First-principles data

1. solid Co(C13H24N2)(CH2SiMe3)2 (C13H24N2 has SMILES Cc1c(C)[n+](C(C)(C)C)[c-]n1C(C)(C)C, CH2SiMe3 has SMILES C[Si](C)(C)[CH2-]), molecular crystal, space group P21/c, 4 formula units per primitive cell: rev-vdW-DF2 (remark: this method missed its lab check on differences between like compounds; this functional's sublimation energies depend on the pseudopotentials) electronic energy change on sublimation (no vibrational terms) 163.4 kJ mol⁻¹, approximate solid-to-gas enthalpy change at 298 K (static energy change − 2RT) 158.4 kJ mol⁻¹, intermolecular cohesive energy (molecules fixed in their crystal conformation) 167.5 kJ mol⁻¹, intramolecular energy change on going from the crystal conformation to the relaxed gas-phase conformation -4.1 kJ mol⁻¹
2. bare β-Si3N4(0001), C atom (in C6H14NSi; bonded to 2 H and C, and to Si of the surface; C-C 1.54 Å, C-surface Si 1.89 Å) of reacted SiH3(NiPr2) (split into C6H14NSi (on N and Si), H (on Si) and 2 × H (on N)), coverage 0.67 per nm²: r2SCAN ΔSCF on r2SCAN+rVV10 geometries (remark: not checked against measurements; the surface is metastable, as it has a lower form; other products may be lower) C 1s binding energy shift relative to C bonded to 3 H and C in gas-phase SiH$_3$(NiPr$_2$) -1.01 eV, initial-state C 1s CLS vs. C with 3 H and one C as nearest neighbors in SiH$_3$(NiPr$_2$) vapor 0.71 eV, core-hole screening contribution to the C 1s binding energy shift with respect to C bound to 3 H and another C in gaseous SiH$_3$(NiPr$_2$) -1.72 eV
3. In-Ga-O in the amorphous phase (In:Ga at. ratio 1:5), O atom (bonded to 1 In and 2 Ga; 2.90 Å from the defect) at an O vacancy holding one H (charge +1; as H on metal; the missing O was bonded to 1 In and 2 Ga; nearest metals Ga at 1.8 Å, In at 2.3 Å, Ga at 3.0 Å, Ga at 3.6 Å and Ga at 3.7 Å): HSE06 on r2SCAN geometries (remark: such values missed their lab check; a learned potential made the glass; includes a lasting rearrangement of the glass; the sign means little, as η is near 1) nuclear quadrupole coupling constant C_Q of ¹⁷O -4.94 MHz
4. Ce-substituted Pca2₁ ZrO$_2$, 12.5% of cation sites, (001) film at +2% biaxial strain, one quasi-random Zr28Ce4O64 cell, uniform polarization reversal with oxygen crossing the cation planes, through Pbcm: GGA-PBEsol (remark: not checked against measurements) polarization reversal barrier 140.8 meV per formula unit, E$_{reversed}$ − E$_{initial}$ (dopants fixed in place) -0.3 meV per formula unit, spontaneous polarization P$_s$ (half the switched charge along c) 73.3 μC cm⁻²
5. silicon(IV) oxide [P4$_1$2$_1$2], α-cristobalite structure, in tension along [001], other stresses relaxed: r2SCAN meta-GGA (remark: past the first instability in r2SCAN) transverse strain along [100] at 5% tensile strain 0.8 %, transverse strain along [100] at 7.5% tensile strain 1.3 %, transverse strain along [100] at 10% tensile strain 1.8 %, transverse strain along [100] at 12.5% tensile strain 2.4 %, transverse strain along [100] at 15% tensile strain 2.3 %, transverse strain along [100] at 15.6% tensile strain 2.1 %
6. aqueous conversion of [V(C3H2O4)(H2O)4]⁺ (octahedral, triplet, ligand bound by 2 carboxyl O) to [V(C3H3O4)(OH)(H2O)4]⁺ (octahedral, triplet, ligand bound by 1 carboxyl O, protonated at carboxyl O), balanced by liquid water; ligand, in any protonation state: malonate: ωB97M-V/SMD//B3LYP-D4 with no outer waters (remark: not checked against measurements) standard-state Gibbs free energy change (25 °C) 16.0 kJ mol⁻¹
7. reaction Ru(chd)(CO)3* → Ru(cyclo[CH2CHCHCHCHCH])(CO)3* + H* on Ru(10-15) precovered with 11.8 H per nm², 1.69 nm² cell, chd: 1,3-cyclohexadiene: harmonic transition-state theory on rev-vdW-DF2 (remark: this method missed its lab check on clean surfaces' barriers; an adsorbed state may be short-lived; may be too fast, as any rise to the separated fragments isn't counted) log₁₀ of the forward rate constant k$_f$ (s⁻¹) at 200 °C 8.8, log₁₀ of the forward rate constant k$_f$ (s⁻¹) at 300 °C 9.7, log₁₀ of the forward rate constant k$_f$ (s⁻¹) at 400 °C 10.4
8. elemental silicon, interstitial Mn atom next to substitutional Au (Mn$_{\mathrm{i}}$–Au$_{\mathrm{Si}}$), charge 0, spin 2, about Cs symmetry, nucleus: Si with 4 Si at 2.32 to 2.36 Å, 4.83 Å from the atom with the most spin: HSE06 hybrid DFT (remark: sensitive to the k-mesh; the isotropic part lacks core polarization) ²⁹Si HFC A$_{xx}$ (principal value of smallest magnitude) -9.02 MHz, ²⁹Si principal hyperfine coupling constant (intermediate in magnitude) -9.13 MHz, ²⁹Si principal hyperfine coupling constant of largest magnitude -12.9 MHz
9. Al(hfac)I2 adsorbed on Al/Cu-terminated θ-CuAl2(101), hfac: hexafluoroacetylacetonate: rev-vdW-DF2 (remark: some starts fell apart, so it may be short-lived) longest intra-adsorbate Al-O bond length 1.89 Å, longest intra-adsorbate O-C bond length 1.48 Å, longest intra-adsorbate C-C bond length 1.52 Å, longest intra-adsorbate C-F bond length 1.37 Å
10. excess Ni atom in non-crystalline Ta$_2$O$_5$, charge +1, mean over cells' lowest sites: r2SCAN meta-GGA (remark: a learned potential made the glass) net Bader charge of Ni 0.87 e, total magnetisation 1 μB
11. amorphous In-Ga-Zn-O (In:Ga:Zn = 1:4:1), O atom (bonded to 1 In and 2 Ga; 2.96 Å from the defect) at an O vacancy holding two H (charge +2; as one H on metal and a hydroxyl; the missing O was bonded to 1 In, 1 Ga and 1 Zn; nearest metals Ga at 2.0 Å, In at 2.2 Å, Zn at 2.2 Å, Ga at 3.2 Å and Ga at 3.8 Å): r2SCAN meta-GGA (remark: such values missed their lab check; a learned potential made the glass) nuclear quadrupole coupling constant C_Q of ¹⁷O 5.19 MHz, η (EFG) 0.88
12. substitutional La replacing Hf at the monoclinic HfO$_2$ (011) twin boundary, charge -1, one solute atom per 1.13 nm²: GGA-PBEsol (remark: not checked against measurements; no finite-size charge correction; the two grains differ in potential) ΔE$_{seg}$ for the lowest-energy segregation site, bulk HfO$_2$ substitutional reference (negative = attractive) -1.39 eV
13. ferroelectric LiNbO3 [R3c], Bi on Li's site, in the growth that favours it most, with chemical potentials relative to the elements of 0 eV for Bi and -2.58 eV for Li: r2SCAN with HSE06 band edges (remark: not checked against measurements) E$_f$(q = +3, E$_F$ = E$_{VBM}$) -7.02 eV, E$_f$(q = +2, E$_F$ = E$_{VBM}$) -5.25 eV, defect formation enthalpy with the Fermi energy at midgap -0.22 eV
14. (10-14)-oriented MgCl$_2$ surface, ligand transfer Cl* + HI → I* + HCl, which hands I to a top Mg atom (originally bonded to 5 Cl), 1.56 nm² cell: ωB97M-V//r2SCAN+rVV10 (remark: r2SCAN+rVV10 missed its lab check on barriers; a lower path may exist; the saddle may be that of another motion) activation energy from the adsorbed state 0.85 eV, transition state energy with respect to the separated reactants 0.49 eV, transition-state energy relative to the adsorbed products 0.24 eV
15. bare NiAl(110), ordered monolayer of the phosphonic acid C11H25O3P (R-PO(OH)2 → RPO3H* + ½ H2, R = undecyl), 4.33 molecules per nm², 1 per cell: rev-vdW-DF2 number of gauche defects in the chains 0 per cell, average number of bonds to the surface 2 per molecule, mean bond length between adsorbate O and surface Al 1.90 Å
16. cubic Y2O3 [Ia-3], Ge on Y's site next to interstitial H, charge +1, spin 1/2, on the Y site with 6 O at a mean 2.28 Å, about C1 symmetry, nucleus: O with 1 Ge at 1.85 Å and 3 Y at 2.33 to 2.54 Å, 1.85 Å from the atom with the most spin: HSE06 hybrid DFT (remark: this charge is never the stable one) isotropic ¹⁷O HFCC -68.0 MHz, axial component of the ¹⁷O hyperfine tensor, (A∥ − A$_{iso}$)/2 -20.1 MHz, quadrupolar coupling constant χ of oxygen-17 -5.01 MHz, quadrupole asymmetry parameter 0.41, ∫(ρ↑ − ρ↓) dV over the atom's Voronoi cell 0.120 electrons, PAW-sphere s spin population of the atom 0.008 electrons